Simulation summary

Formula & Case & Functional & Remark & Result \\
\hline
Ti(N(CH3)2) adsorbed on Si-terminated TiSi(210) (axes b < c < a) & - & rev-vdW-DF2 & this method missed its lab check & energy of formation from Ti(s), CH$_4$(g), NH$_3$(g) and H$_2$(g) 1.28 eV \\
YCl$_2$ + F channel of gas-phase YFCl$_2$ dissociation & - & B2GP-PLYP-D3(BJ)//ωB97X-D3(BJ) & not checked against measurements & bond dissociation energy at 0 K 6.70 eV \\
a 3-atom Mn cluster on α-cristobalite SiO2(101) with 4.9 single silanols per nm² & lowest heaped or upright form & r2SCAN+rVV10 & - & shortest Mn-Mn distance in the cluster 2.74 Å; shortest distance to a surface O atom 2.28 Å; overall charge state of the cluster from Bader charge analysis 0.27 e; m$_s$ of the cluster (Hirshfeld, net) 14.7 Bohr magnetons; cluster–support adhesion energy, E$_{adh}$ (gas-phase cluster fixed in the adsorbed geometry as reference, positive for binding) 0.87 eV \\
monoclinic HfO$_2$ & H$_{\mathrm{i}}$–N$_{\mathrm{i}}$ pair, spin magnetic moments of 1 and 0 μB in charge states +1 and 0, respectively, metastable in charge state 0 & HSE06 & one charge is never the lowest (negative U) & transition level ε(1+/0) measured from the VBM 2.12 eV; transition level ε(1+/0) measured down from the CBM 3.60 eV \\